First-principles data

HSE06 ΔSCF on r²SCAN geometries gives a Zn atom (neighbours O at 2.01, 2.03 and 2.07 Å; H at 1.65 Å; nearest metal Zn at 2.63 Å; 1.65 Å from the defect) at an O vacancy holding one H (charge -1; as H on metal; the missing O was bonded to 1 In and 2 Zn; nearest metals Zn at 1.9 Å, Zn at 2.3 Å, Zn at 2.9 Å, In at 2.9 Å and Zn at 3.3 Å) in a-In–Ga–Zn–O with cation ratio In:Ga:Zn = 1:1:2 (remark: not checked against measurements; a learned potential made the glass; it may ionize in a larger cell; metals trap two of the electrons, and in HSE06 such forms are almost never as stable as charge +1; includes a lasting rearrangement of the glass; without the cell's charged background, about 0.2 eV higher per unit of positive charge) a ΔBE(Zn 2p) relative to the Zn mean in the defect-free film of 0.51 eV.